Simulation summary

wurtzite AlN (space group P63mc), C substituting for N, under +2.4% of biaxial strain in the (0001) plane, 1 in 24 by DFT (PBEsol) => cell length a 3.189 angstrom, c 4.907 angstrom, average bond length at the dopant site (4 nearest neighbors) 1.976 angstrom, change in cell volume per atom 0.035 %
RuCuAl4 (space group I422), (1 0 0) surface plane, 11.9 Å thin film by DFT (PBE) => D(E) averaged from about 0.2 eV below to about 0.2 eV above EF 0.508 states/eV per atom
B20 FeSi, (0 0 1) surface plane, 8.8 Å thin film by DFT (PBEsol) (remark: doubtful) => E_vac − EF 4.65 eV
Mo3C2P (space group R32), neutral point defect v_{Mo}, 24-atom supercell by r2SCAN meta-GGA => D(E) averaged from about 0.4 eV below to about 0.4 eV above EF 0.368 states/eV per atom
GaAlN2 (space group P4/mmm), (1 1 0) surface plane, 14.5 Å thin film by DFT (PBEsol) => mean NN distance 2.054 angstrom, film thickness (nucleus to nucleus) 12.58 angstrom, minimum interatomic distance 1.991 angstrom
Ba3TiO5 (space group I4/mcm), neutral point defect v_{Ti}, 36-atom supercell by LDA+U => theoretical maximum gap around the Fermi energy 2.987 eV, theoretical electronic gap between occupied and empty levels 0.000 eV
CeCo2Si2 (space group I4/mmm, no. 139), neutral Co-on-Ce antisite, 25-atom cell by DFT (PBEsol) => average outward displacement of the defect's nearest neighbors -0.007 angstrom, max. displacement of host atoms 0.055 angstrom
NaAgCl2 (space group P3m1), point defect Zn_{Ag} (site 2 of 3), 1-in-9 replacement by DFT (PBEsol) => substitution energy E_sub 0.58 eV
MgZnO2 (space group P3m1), point defect Al_{Mg} (site 2 of 3), Al doping level: 16.7% by LDA+U (remark: doubtful) => total magnetization of the cell 0.145 μ_B, largest on-site spin moment 0.024 μ_B
beta1-NiZn, (1 1 0) surface plane, 7.7 Å thin film by DFT (PBE) => mean NN distance 2.486 angstrom, film thickness (nucleus to nucleus) 5.959 angstrom, minimum interatomic distance 2.444 angstrom
InGaAlAs3 (space group Imm2), (1 0 0) surface plane, 8.3 Å thin film by HSE06 hybrid DFT => conduction band minimum below the vacuum level 3.71 eV
LuAl3 (space group P63/mmc), (0001) surface plane, 9.2 Å thin film by BLYP => E_vac − EF 3.30 eV
Mo4TeSeS6, 2D sheet by RPBE => electron effective mass 0.68 m_e
hexagonal Pd2Ge (space group P-62m), (10-10) surface plane, 5.8 Å thin film by DFT (PBEsol) => surface energy γ 1.56 J m⁻²
Ge2SSe (space group Pmn21) by rev-vdW-DF2 => cell length a 3.787 angstrom, b 10.81 angstrom, c 4.355 angstrom
Li2CrO3 (space group Cc), (0 1 0) surface plane, 8.4 Å thin film by DFT (PBE) => surface energy γ 0.80 J m⁻²
Sn4SeS7 (space group P3m1), 2D sheet, layer number N = 1 by PBE+D3 (remark: doubtful) => conduction band minimum below the vacuum level 5.30 eV
Ti2Si3C5 (space group P3m1), Sc substituting for Ti (site 1 of 2), 1 in 6 by r2SCAN meta-GGA => substitution energy E_sub 1.59 eV
Ga2InPAs2 (space group I-4m2), (1 0 0) surface plane, 4.0 Å thin film by PET-OMAD-S (machine-learned potential) => surface energy γ 0.55 J m⁻²
TaMoS4 (space group P-6m2), neutral point defect v_{Mo}, 24-atom host supercell, chemical potentials taken from the elemental phases by optB86b-vdW (remark: doubtful: it includes the strain energy of another functional's geometry) => defect formation enthalpy ΔHf 6.66 eV
Ni2Cu5 (space group R-3m), (11-20) surface plane, 6.3 Å thin film by EAM (force field) => surface energy γ 2.48 J m⁻²
MnSbS3 (space group R-3), neutral point defect v_{S}, 30-atom supercell by rVV10 => total magnetization of the cell 0.000 μ_B, largest on-site spin moment 3.088 μ_B
Fe2Cu4PtNi (space group Amm2) by revTPSS (remark: doubtful: it includes the strain energy of another functional's geometry) => ΔE_mix vs. P-6m2 Fe6PtNi and P-6m2 Cu6PtNi 29.61 meV/atom
PtNiGeSi (space group P21) by PET-OMat-S (machine-learned potential) (remark: without LO-TO splitting) => maximum zone-center phonon frequency (no LO-TO splitting) 356 cm-1